Simulation summary

| formula | system | functional | remark | bond length d(O-Si) [Å] | O–Si bond length to the adsorbate [Å] |
|---|---|---|---|---|---|
| amorphous SiO2 bearing 4.1 OH groups per square nanometer | surface O atom (bonded to Si, and to Si of the adsorbate; 0.4 Å below the adsorbate-free surface's top heavy atom) beside the adsorbed product of the step O-SiMe(OMe)2* + H2O → O-SiMe(OH)(OMe)* + MeOH (earlier: SiMe(OMe)3 binds at O-H and loses OMe as MeOH), coverage 0.69 per nm² | r²SCAN+rVV10 | one small patch, and a learned potential made the glass; the surface is metastable, as it has a lower form; the product may have lower forms | 1.61 | 1.64 |